{"formula": "CsZnSbBrCl5", "sg": "P1", "xc": "DFT-LDA", "remark": "doubtful: it includes the strain energy of another functional's geometry", "E_form [eV per atom]": -1.35}